DFT results

| Formula | Space group | System | Theory | Remark | Work function Φ [eV] |
|---|---|---|---|---|---|
| Sb2S2Te | R3m, No. 160 | freestanding sheet, 3 layers thick | rVV10 | doubtful | 4.33 |